Calculated properties

1. ZnScGaO4 (space group R3m): G₀W₀@r2SCAN theoretical G0W0 direct quasiparticle gap 4.80 eV